| Crystal | Symmetry | System | Theory | Remark | Result | expt. |
|---|---|---|---|---|---|---|
| K₂AgCoCl₆ | P3̄m1, trigonal | - | PBEsol | doubtful | static dielectric constant 7.8 | - |
| Ga₃In₂ | R3̄m, rhombohedral | - | PBEsol | - | lowest zone-centre optic mode frequency (negative when imaginary) 59.94 cm-1 | - |
| YC | P6₃/mmc, hexagonal | - | r²SCAN | - | volume per atom 16.7 Å3/atom | - |
| C₄H₆N₆S₃ | C2/c, monoclinic | - | rVV10 | - | enthalpy of formation 0.01 eV/atom | - |
| Hg3Zn3Se4Te2 | Cm | -0.8% biaxial strain in the (100) plane | Stillinger-Weber (force field) | - | strain energy 0.947 meV atom⁻¹; mean in-plane stress (negative in compression) -0.696 GPa | - |
| Ba₂RuCdO₆ | Fm3̄m, cubic | at the lattice parameters of Ba₂RuZnO₆ | PBEsol | - | density of states N(E) averaged over approximately E_F ± 0.2 eV 0.511 states/eV per atom; spin polarization around the Fermi energy 90.86 %; max. atomic spin moment m_s 1.023 μB | - |
| V₃W | Immm, orthorhombic | - | PBEsol | - | volume per atom 13.6 Å3/atom | - |
| Fe₂Co₃PtNi₂ | Cmmm, orthorhombic | - | PBEsol | - | lowest zone-centre optic mode frequency (negative when imaginary) 125.9 cm-1 | - |
| GaAlSTeSe | P1, triclinic | -0.5% (100) biaxial strain | PBEsol | - | electron band mass 0.25 m_0 | - |
| AuPd₂CuSn₂ | P3m1, trigonal | under uniaxial strain of +1% in the [11̄00] direction, other dimensions fixed | WC | - | density of states N(E) averaged over approximately E_F ± 0.2 eV 0.342 states/eV per atom | - |
| C₇H₁₁NO₄ | P2₁, monoclinic | pressurized to 4 GPa | PET-OMAD-S+D3(BJ) (machine-learned potential) | without LO-TO splitting | highest phonon wavenumber at q = 0 (without LO–TO splitting) 3387 cm-1 | - |
| AgCuBi₂O₂S₂ | P4̄m2, tetragonal | - | r2SCAN+D3(BJ) | - | volume per atom 16.7 Å3/atom | - |
| La₂FePdGe₄ | Amm2, orthorhombic | ferromagnetic (100) sheets with alternating magnetization | r²SCAN | - | ρ 7.334 g cm⁻³; mean nearest-neighbor separation 2.643 Å | - |
| NiIr₂Se₄ | C2/m, monoclinic | uniaxial [001] strain of -0.8% | PBEsol | - | density of states N(E) averaged over approximately E_F ± 0.2 eV 0.700 states/eV per atom; strain energy 0.312 meV atom⁻¹; uniaxial stress (tension positive) -0.739 GPa | - |
| Co₄Al₃Ni₃ | P3m1, trigonal | - | PET-OMat-S (machine-learned potential) | - | elastic stiffness coefficient c44 60.55 GPa; ν (Hill average) 0.316; longitudinal acoustic velocity (polycrystalline average) 5.872 km s⁻¹; transverse elastic wave velocity in the polycrystal 3.048 km s⁻¹; Θ_D (elastic) 445.2 K | - |
| γ-TeO2 | P212121 | -2% uniaxial strain along [001] | PBEsol | - | strong optical absorption onset E_onset at 10 μm⁻¹ 3.228 eV; power reflection coefficient at 589 nm 20.68 %; refractive index n (λ = 589 nm) 2.668; k at 589 nm 0.000; refractive index n (λ = 193 nm) 2.018; k at 193 nm 1.726 | unstrained TeO2 (amorphous): refractive index = 2.2 (at 589 nm) |
| Ti₃Si₅C₈ | P3m1, trigonal | - | HSE06 | - | calculated band-gap energy 1.43 eV | - |
| Ti₄InN₂S | P6̄m2, hexagonal | +1.2% (112̄0) biaxial strain | PET-OMat-S (machine-learned potential) | - | strain energy 3.422 meV atom⁻¹; mean in-plane stress (negative in compression) 3.332 GPa | - |
| Ca₃Mg | Cmcm, orthorhombic | uniaxial [001] strain of -0.75% | PBEsol | - | calculated band-gap energy 0.00 eV | - |
| HfPtIn | P6̄2m, hexagonal | - | LDA | - | density of states N(E) averaged over approximately E_F ± 0.2 eV 0.285 states/eV per atom | - |
| NaFeHfTe₄ | Cm, monoclinic | - | SevenNet-0 (machine-learned potential) | - | bulk elastic modulus 26 GPa | - |
| CaCu₃PdZn₂ | Fmm2, orthorhombic | -1.6% (001) biaxial strain | PBEsol | doubtful | density of states N(E) averaged over approximately E_F ± 0.2 eV 0.340 states/eV per atom | - |
| C₆H₈N₂ | P2₁/c, monoclinic | pressurized to 6 GPa | GW (G0W0 from r2SCAN) | - | calculated lowest direct bandgap 4.716 eV | - |
| Ba₂GaO₃Br | P4/nmm, tetragonal | pressurized to 3 GPa | revPBE0 | - | calculated band-gap energy 4.29 eV | - |